Simulation summary

Within r²SCAN+rVV10, SiCl3 (R-3) is found to have a theoretical band gap of 5.6 eV.

In₂MgZn (No. 166) (on the lattice of AgZnIn2) was studied in DFT-LDA (remark: doubtful), where its mean Fermi velocity equals 11.54 10⁵ m/s.

Within HSE, RuSc₆Se₂ (No. 189) is found to have a density of states within about 0.2 eV of the Fermi level of 0.554 states/eV per atom.

Hf₃S₆Se₂Ti (No. 166) was studied in HSE, where its median energy of the optical transitions equals 4.105 eV.

BrClH₄Hg₂N₂ (No. 25) was studied in r²SCAN, where its hole mass (harmonic mean over directions) equals 0.852 m_e.

BiCa₃Na₃Sb₂ (No. 189) was studied in GGA-PBEsol, where its energy of formation equals -0.7 eV/atom.

Ag₃P₁₁ (No. 8) was studied in MN15-L, where its onset of strong absorption (10 per μm) equals 2.137 eV, its reflectance at 589 nm equals 35.11 %, its refractive index at 589 nm equals 3.857, its extinction coefficient at 589 nm equals 0.432, its refractive index at 193 nm equals 1.928 and its extinction coefficient at 193 nm equals 2.171.

Within r²SCAN, CInZr₂ MAX phase (No. 194) is found to have a volume of 18 Å³/atom.